Computed values

PBEsol on HSE06 bands + SOC predicts that S1 Se1 Zr1 (P3m1, trigonal) has a hole mobility at 300 K (in the basal plane) of 90.86 cm²/(V s), a hole mobility at 300 K (along c) of 28.82 cm²/(V s), a hole mobility at 300 K (in the strained plane, on average) of 90.86 cm²/(V s) and a hole mobility at 300 K (normal to the strained plane) of 28.82 cm²/(V s). PBEsol on HSE06 bands + SOC predicts that AgAlSe2 (P3m1) has a hole mobility at 300 K (in the basal plane) of 19.38 cm²/(V s), a hole mobility at 300 K (along c) of 10.61 cm²/(V s), a hole mobility at 300 K (in the strained plane, on average) of 19.38 cm²/(V s) and a hole mobility at 300 K (normal to the strained plane) of 10.61 cm²/(V s). PBEsol on HSE06 bands + SOC gives Al1 Ga2 N3 (I-4m2, tetragonal) a hole mobility at 300 K (in the basal plane) of 83.86 cm²/(V s), a hole mobility at 300 K (along c) of 68.46 cm²/(V s), a hole mobility at 300 K (in the strained plane, on average) of 76.16 cm²/(V s) and a hole mobility at 300 K (normal to the strained plane) of 83.86 cm²/(V s). PBEsol on HSE06 bands + SOC predicts that B1 Ga2 P3 (P3m1, trigonal) has a hole mobility at 300 K (in the basal plane) of 601.9 cm²/(V s), a hole mobility at 300 K (along c) of 219.2 cm²/(V s), a hole mobility at 300 K (along the stress) of 219.2 cm²/(V s) and a hole mobility at 300 K (across the stress, on average) of 601.9 cm²/(V s). PBEsol on HSE06 bands + SOC gives Al2 In1 N4 Sc1 (P-4m2, tetragonal) a hole mobility at 300 K (in the basal plane) of 37.27 cm²/(V s), a hole mobility at 300 K (along c) of 21.47 cm²/(V s), a hole mobility at 300 K (in the strained plane, on average) of 37.27 cm²/(V s) and a hole mobility at 300 K (normal to the strained plane) of 21.47 cm²/(V s). PBEsol on HSE06 bands + SOC gives Al1 Ga2 In1 P4 (P-42m, tetragonal) a hole mobility at 300 K (in the basal plane) of 156.6 cm²/(V s), a hole mobility at 300 K (along c) of 183.0 cm²/(V s), a hole mobility at 300 K (in the strained plane, on average) of 156.6 cm²/(V s) and a hole mobility at 300 K (normal to the strained plane) of 183.0 cm²/(V s). PBEsol on HSE06 bands + SOC predicts that Al1 In1 N3 Sc1 (P3m1, trigonal) has a hole mobility at 300 K (in the basal plane) of 45.69 cm²/(V s), a hole mobility at 300 K (along c) of 167.5 cm²/(V s), a hole mobility at 300 K (in the strained plane, on average) of 45.69 cm²/(V s) and a hole mobility at 300 K (normal to the strained plane) of 167.5 cm²/(V s). PBEsol on HSE06 bands + SOC predicts that chalcopyrite ZnGeN2 has a hole mobility at 300 K (in the basal plane) of 78.14 cm²/(V s), a hole mobility at 300 K (along c) of 132.2 cm²/(V s), a hole mobility at 300 K (in the strained plane, on average) of 78.14 cm²/(V s) and a hole mobility at 300 K (normal to the strained plane) of 132.2 cm²/(V s). PBEsol on HSE06 bands + SOC predicts that Al3 As1 Sb2 (I-4m2, tetragonal) has a hole mobility at 300 K (in the basal plane) of 728.1 cm²/(V s), a hole mobility at 300 K (along c) of 441.7 cm²/(V s), a hole mobility at 300 K (in the strained plane, on average) of 728.1 cm²/(V s) and a hole mobility at 300 K (normal to the strained plane) of 441.7 cm²/(V s). PBEsol on HSE06 bands + SOC gives Al1 As1 In2 P2 (P3m1, trigonal) a hole mobility at 300 K (in the basal plane) of 224.7 cm²/(V s), a hole mobility at 300 K (along c) of 107.6 cm²/(V s), a hole mobility at 300 K (in the strained plane, on average) of 224.7 cm²/(V s) and a hole mobility at 300 K (normal to the strained plane) of 107.6 cm²/(V s). PBEsol on HSE06 bands + SOC gives Al3 Ga1 N4 (R3m, rhombohedral) a hole mobility at 300 K (in the basal plane) of 44.27 cm²/(V s), a hole mobility at 300 K (along c) of 0.161 cm²/(V s), a hole mobility at 300 K (in the strained plane, on average) of 44.27 cm²/(V s) and a hole mobility at 300 K (normal to the strained plane) of 0.161 cm²/(V s). PBEsol on HSE06 bands + SOC predicts that chalcopyrite ZnSnN2 (I-42d) has a hole mobility at 300 K (in the basal plane) of 65.60 cm²/(V s), a hole mobility at 300 K (along c) of 64.75 cm²/(V s), a hole mobility at 300 K (along the stress) of 64.75 cm²/(V s) and a hole mobility at 300 K (across the stress, on average) of 65.60 cm²/(V s).